Computed values

| compound | symmetry | functional | result |
|---|---|---|---|
| Sr5Ga5Si3H2 | R3m | r2SCAN meta-GGA | r2SCAN logarithmically averaged phonon energy ħω_log 6.8 meV; London magnetic penetration depth of the defect-free crystal from r2SCAN 100 nm; ξ_clean (r²SCAN) 107 nm; Fermi-surface variation of the superconducting energy gap Δ calculated with r2SCAN 167 %; electron–phonon coupling constant times mean square phonon energy in r2SCAN 182 meV² |
| LiSbS2 | C2/c | r2SCAN+rVV10 | crystallographic density Dx 3.81 g cm⁻³; ΔE vs. competing phases 10 meV atom⁻¹; cohesive energy 3.43 eV atom⁻¹ |
| Ga5Si11As4 | P-4m2 | r2SCAN meta-GGA | mean atomic volume 21.3 Å³/atom |
| HfRh2Be | Fm-3m | r2SCAN meta-GGA | r2SCAN plasma frequency 2.65 eV; r2SCAN resistivity of a square wire of width 8 nm at room temperature 68.4 μΩ cm; phonon-limited resistivity at 77 K from the Ziman formula (r2SCAN) 1.85 μΩ cm; temperature coefficient of the phonon-limited resistivity at room temperature in r2SCAN 0.387 % per K; Drude relaxation time at room temperature (r2SCAN) 50.5 fs; resistivity anisotropy ρ_max/ρ_min (r2SCAN) 1 |